Simulation summary

compound  space group  case  theory  remark  result
SiH$_2$F-GeH$_3$ + HO$_2$⁻ reaction in aqueous solution (Si–Ge bond oxidation, SiGe cluster model)  -  with 3 more explicit water molecules and 1 mol dm⁻³ etchant, oxidation in more than one step, not the most favourable route found  r2SCAN-D4/SMD//B3LYP-D4  this method missed its lab check; rough, as a constrained structure stands in for a saddle; ωB97M-V's barriers for Ge and SiGe are far above those from measured etch rates  Gibbs free energy barrier at 25 °C (largest rise from the reactants or any preceding minimum) 34.7 kJ/mol
amorphous SiO$_2$ with a monoclinic HfO$_2$(001) overlayer  -  added F atom (bonded to 1 Si at 1.67 Å; 1.5 Å into the amorphous SiO2 from the interface) at an O vacancy with added 2 F (charge -2; 0.2 Å into the amorphous SiO2 from the interface) in a stack  hybrid DFT (HSE06)  one small model of the interface; atoms move off their sites  ground-state IAO charge of F -0.57 e
Ga7AlAs8  F-43m  Na on Ga's site, an ordered alloy, on the 24g site with 4 As neighbours at a mean 2.46 Å  DFT (r2SCAN)  -  d$_{min}$(Na–As), q = -1 2.64 Å; magnitude of the Na displacement from its lattice site for defect charge -1 0.47 Å
gas-phase abstraction Ru(acac)3 + CH3 → Ru(CH3C(O)CHC(CH2)O)(acac)2 + CH4  -  acac: acetylacetonate  r2SCAN-D4//ωB97X-D3(BJ)  the same calculation in ωB97M-V missed its lab check on transition metals' reaction enthalpies  ΔH$_r$(T = 298 K) -62.8 kJ/mol
amorphous Ga-Zn oxide (Ga:Zn = 1:1)  -  Zn atom (bonded to 4 O at 1.91 to 2.11 Å) (the lower in coupling of 2 such), defect-free, quenched sample 7  LAK on r2SCAN geometries  such values missed their lab check; a learned potential made the glass  ⁶⁷Zn quadrupole coupling constant (C_Q) 21.6 MHz
platinum dialuminide  Fm$\bar{3}$m, #225  isolated 0.83 nm thick (110) slab, 4-layer slab  RPBE on rescaled r2SCAN geometries  this method missed its lab check on elements' work functions  workfunction ϕ 4.36 eV
monoclinic hafnia  P2$_1$/c, #14  pair made of Li at an interstitial site and an In-on-Hf substitution, charge -1, spin 1/2, about C1 symmetry, nucleus: Hf with 7 O at 2.04 to 2.24 Å, 3.31 Å from the atom with the most spin  r2SCAN on HSE06 geometries  this charge is never the stable one  N↑ − N↓ in the atom's Voronoi cell 0.036 electrons
AlI3 adsorbed on Al/Sc-terminated Al3Sc(111) precovered with 16.4 Al per nm²  -  1.16 nm² cell  rev-vdW-DF2  the surface itself rearranges; the layer rearranges into a lower form than its reference; an adsorbed state may be short-lived  shortest Al(adsorbate)–Al(surface) bond length 2.78 Å; minimum bond length from adsorbed-species iodine to surface aluminum 2.74 Å; d(Al–I) in the adsorbate 2.79 Å
fluorinated bixbyite In2O3(111), with 3.4 bridging F per nm²  -  recoil ejection of O from the surface, kick 50° from the outward normal at a random open azimuth to the O atom, which has 3 O-In bonds to the surface and lies 0.63 Å below the highest atom, 1.78 nm² cell at 0 K  HSE06 on r2SCAN geometries  not checked against measurements  vertical dissociation energy for removing a neutral oxygen atom at fixed geometry 6.05 eV
siloxane-bridged bare (0001) termination of α-quartz SiO$_2$  -  C atom (bonded to 3 H and Al; one of 2 alike) of intact adsorbed AlMe2Cl, adsorbed at an areal density of 0.70/nm²  r2SCAN+rVV10  -  smallest bond length d(C–H) 1.09 Å; longest C-H bond distance 1.10 Å; bonded C–Al distance 1.94 Å; height z (z = 0 at the top heavy atom of the adsorbate-free surface) 2.6 Å
bilayer of BiTeBr (Te-Bi-Br from the bottom) on BiTeBr (Br-Bi-Te from the bottom) sliding from AcB CbA to AcB AcB stacking  -  site letters run upward through the stack, cations lowercase and anions uppercase  rev-vdW-DF2  not checked against measurements  a (fixed at the monolayer value) 4.279 Å
Si-terminated CoSi$_2$(111)/N-terminated TaN(0001) (WC type) coincidence interface with Ru on the Co site  -  area per solute 0.86 nm², supercell with 7:12 surface cells, rotation angle 10.9°, in-plane strains in TaN of -2.2% and -2.2%  DFT (r2SCAN)  not checked against measurements; an idealized interface, with no sites tried inside the TaN; a lower structure may exist; the clean interface may be only metastable; the conductor would break within itself first; the fracture surfaces are metastable  solute energy on the TaN fracture surface minus that on a substitutional site in bulk CoSi$_2$ 1.63 eV
tetragonal KNbO$_3$(001) thin film (space group P4mm) with platinum (001) top and bottom electrodes shorted together  -  16 cation planes thick, ending in NbO2 below and KO above, fcc Pt strained to fit the film, abrupt single-domain model, polarized toward the top interface, reached by spontaneous reversal from the opposite polarity, at the interface that the polarization points away from  r2SCAN+rVV10  not checked against measurements  interface distance d from the film's terminal cations to the electrode's first atomic layer 2.22 Å; rumpling of the electrode's first atomic plane 0.00 Å; σ$_{Bader}$ (electrode half next to the interface) -0.44 e/nm²; Bader atomic charge averaged over the film's outermost O atoms -1.14 e; greatest out-of-plane protrusion of the film's O atoms past its interfacial cation layer 0.04 Å
indium zinc oxide (amorphous, 1 In per 5 Zn)  -  Zn atom (bonded to 4 O; 3.73 Å from the defect) at an O vacancy holding two H (charge +2; as one H on metal and a hydroxyl; the missing O was bonded to 4 Zn; nearest metals Zn at 1.9 Å, Zn at 2.0 Å, Zn at 2.2 Å, Zn at 2.4 Å and Zn at 2.7 Å)  DFT (r2SCAN)  not checked against measurements; a learned potential made the glass; without the cell's charged background, about 0.2 eV higher per unit of positive charge; with the core hole its sign may differ  initial-state zinc 1s core-electron binding energy minus its mean value in the film without defects 0.12 eV; initial-state ΔBE(Zn 1s) vs. the same atom without the defect 0.38 eV
indium gallium oxide (amorphous, 2 In per 1 Ga)  -  O atom (bonded to 3 In and 1 Ga; 2.80 Å from the defect) at an O vacancy (charge +2; the missing O was bonded to 2 In and 1 Ga; nearest metals In at 2.0 Å, In at 2.1 Å, Ga at 2.4 Å, In at 2.9 Å and Ga at 3.4 Å)  DFT (r2SCAN)  such values missed their lab check; a learned potential made the glass; includes a lasting rearrangement of the glass  nuclear quadrupole coupling constant C_Q of ¹⁷O -3.03 MHz; asymmetry parameter of the nuclear quadrupole interaction 0.80
H-terminated Ge(100)-(2×1) (one H per dimer atom)  -  recoil ejection of GeH from the surface, GeH group with 3 Ge–Ge bonds to the solid and its Ge at 1.45 Å below the outermost atom, launched as a whole along the outward normal, 1.28 nm² surface cell, T = 0 K  RPBE on r2SCAN geometries  the same calculation in r2SCAN missed its lab check on differences between elements' cohesive energies  E$_{removal}$ (neutral GeH to infinite separation, unrelaxed) 4.89 eV
aqueous half-reaction [TiO2Cl(OH)]²⁻ + H2O + H⁺ + e⁻ ⇌ [TiCl(OH)4]²⁻  -  -  ωB97M-V/C-PCM//B3LYP-D4 with no outer waters  the same calculation in ωB97M-V/SMD missed its lab check  standard reduction potential E° versus the standard hydrogen electrode 0.15 V
WFCl$_4$ → WFCl$_3$ + Cl (gas phase)  -  -  CCSD(T)//ωB97X-D3(BJ)  not checked against measurements  D_0 3.02 eV
gallium zinc oxide (amorphous, 1 Ga per 5 Zn)  -  O atom (bonded to 1 Ga and 3 Zn; 3.57 Å from the defect) at an O vacancy holding one H (charge -1; as H on metal; the missing O was bonded to 2 Ga and 1 Zn; nearest metals Ga at 1.6 Å, Zn at 2.0 Å, Ga at 2.9 Å, Zn at 3.0 Å and Zn at 3.3 Å)  HSE06 on r2SCAN geometries  such values missed their lab check; a learned potential made the glass; metals trap two of the electrons, and in HSE06 such forms are almost never as stable as charge +1  nuclear quadrupole coupling constant C_Q of ¹⁷O -2.92 MHz
Nb segregant at the Ti-terminated Ir(111)/TiN(111) coincidence interface  -  area per solute 1.02 nm², supercell with 16:13 surface cells, rotation angle 13.9°, in-plane strains in TiN of 0.8% and 0.8%  DFT (PBEsol)  the same calculation in r2SCAN missed its lab check; an idealized interface, with no sites tried inside the TiN; the conductor would break within itself first  solute-induced change in the work of separation per solute atom in the Rice-Wang model, solute on the Ir side after fracture (negative = embrittling) -0.39 eV
intermediate of the gas-phase ligand exchange Co(Me-amd)2 + Zn(C2H5)2 → Co(Me-amd)(C2H5) + Zn(Me-amd)(C2H5)  -  quartet, with both the old and the new bonds; Me-amd: N,N'-dimethylacetamidinate  ωB97X-D3(BJ)  -  sum of atomic spin populations over the first reactant 2.85
ruthenium aluminide  Pm$\bar{3}$m, #221  isolated 1.12 nm thick (111) slab, 13-atomic-layer slab, Al termination on both surfaces, ordered O overlayer adsorbed on the upper one at a coverage of 6.5 atoms/nm², 300 K, current ∥ [10$\bar{1}$]  RPBE on rescaled r2SCAN geometries  not checked against measurements  conductance per unit width in the ballistic limit 10.9 G₀/nm; ballistic conductance per unit area 0.742 ×10¹⁵ S/m²; bulk-normalized ballistic conductance per area 0.559; σ/σ$_{bulk}$ in the constant relaxation time approximation with τ = τ$_{bulk}$ 0.301; fraction of the adsorbate-free film's ballistic conductance along the same lattice direction 1.06
amorphous In-Zn oxide (In:Zn = 5:1)  -  In atom (bonded to 5 O; to 6 O without the defect; 2.07 Å from the defect) at an O vacancy (charge 0; the missing O was bonded to 3 In; nearest metals In at 1.7 Å, In at 1.8 Å, In at 2.1 Å, In at 3.5 Å and In at 3.8 Å)  DFT (r2SCAN)  not checked against measurements; a learned potential made the glass; it may ionize in a larger cell; with the core hole its sign may differ  initial-state indium 1s core-electron binding energy minus its mean value in the film without defects 0.44 eV; initial-state ΔBE(In 1s) vs. the same atom without the defect 0.57 eV
Mo(110)-(2×1)-O (θ = 1/2, 3-fold hollow sites)  -  Hf atom (in C12H30HfN3; bonded to 3 N, and to 2 O of the surface) of reacted Hf(NEt2)4 (split into C12H30HfN3 (on O) and C4H10N (on Mo)), adsorbed at an areal density of 0.55/nm²  r2SCAN+rVV10  other products may be lower  smallest bond length d(Hf–N) 2.04 Å; longest Hf-N bond distance 2.07 Å; shortest Hf(adsorbate)–O(surface) bond length 2.27 Å; longest Hf–O(surf) bond length 2.40 Å; height z (z = 0 at the top heavy atom of the adsorbate-free surface) 2.0 Å
amorphous Ga2O3  -  defect-free, quenched sample 6  r2SCAN ΔSCF  such values missed their lab check; a learned potential made the glass  shift in mean XPS binding energy difference (O 1s − Ga 2p), referenced to crystalline β-phase Ga$_2$O$_3$ -0.05 eV
amorphous oxide with a metal composition of In:Ga:Zn = 3:2:1  -  Zn atom (bonded to 4 O; 2.94 Å from the defect) at an O vacancy (charge +2; the missing O was bonded to 2 In, 1 Ga and 1 Zn; nearest metals In at 2.4 Å, In at 2.5 Å, Ga at 2.6 Å, Zn at 2.9 Å and Zn at 3.0 Å)  DFT (r2SCAN)  such values missed their lab check; a learned potential made the glass  ⁶⁷Zn quadrupole coupling constant (C_Q) 27.4 MHz; asymmetry parameter of the nuclear quadrupole interaction 0.62
Ta atom migration along the coincidence-matched Rh(111)/TiN(111) heterointerface with N-terminated TiN  -  16:13 lattice match, 13.9° rotation, strains of -0.4% and -0.4% in TiN  DFT (PBEsol)  the same calculation in r2SCAN missed its lab check; an idealized interface  activation energy for migration of the Ta–vacancy pair on Rh sites along [$\bar{1}$01] 2.50 eV; activation energy for migration of the Ta–vacancy pair on Rh sites along [1$\bar{2}$1] 2.50 eV
clean cubic TaN(100) in a distorted geometry  -  surface Ta atom (bonded to 5 N, and to Si of the adsorbate; 0.5 Å below the adsorbate-free surface's top heavy atom) beside reacted SiI4 (split into I2Si (on Ta) and 2 × I (on Ta)), adsorbed at an areal density of 0.65/nm²  r2SCAN on r2SCAN+rVV10 geometries  the thin slab distorts; the surface is metastable, as it has a lower form; other products may be lower  ground-state partial charge on Ta from Bader analysis 1.75 e; Bader charge on core-ionised Ta, counting the hole's positive charge 1.20 e
zirconium dioxide  Pca2$_1$, #29  Rh-on-Zr substitution  DFT (r2SCAN)  -  d$_{min}$(Rh–O), q = -5 2.05 Å; magnitude of the Rh displacement from its lattice site for defect charge -5 1.28 Å
hydroxyl-terminated α-Al$_2$O$_3$(0001) at a bridging OH coverage of 15.3 nm⁻²  -  Cl atom (in CH3AlClO3; bonded to Al; accepting an H bond from O) of the adsorbed product of the step O-AlMeCl* + O3 → O-AlCl(OOOMe)* (earlier: AlMe2Cl monomer binds at O-H and loses Me as CH4), adsorbed at an areal density of 0.73/nm²  PBEsol ΔSCF on r2SCAN+rVV10 geometries  not checked against measurements; the product may have lower forms  ΔE$_B$(Cl 2p3/2) relative to gaseous Me2AlCl, Cl bonded to Al -2.86 eV
ruthenium  P6$_3$/mmc, #194  cleavage along a (0001) plane decorated with H interstitials, 5.26 H atoms/nm² (1 per 3 primitive surface cells), charge-neutral supercell, cleaved between atomic layers 2.13 Å apart  RPBE on rescaled r2SCAN geometries  -  change in relaxed ideal work of fracture per H atom (energy at the new surface minus that in the bulk, negative if embrittling) -0.96 eV; relative change in relaxed cleavage energy compared with the pristine crystal -16.3 %
a Si dangling bond (backed by two N and one O) near the interface of Si2N2O on Si(001)  -  3.4 Å into the amorphous Si2N2O from interface 2, total charge 0, reaction: Si• + HF → Si-F + H  LC-ωPBE + transition-state theory with a kT/h prefactor  one path at one site in one model; the released atom ends up bonded, not free; an end point may not be fully relaxed; more than one step, with one saddle converged; not checked against measurements  log10 of the ZPE-corrected reverse rate constant in s⁻¹ at 125 °C -18.0; log10 of the ZPE-corrected reverse rate constant in s⁻¹ at 400 °C -5.1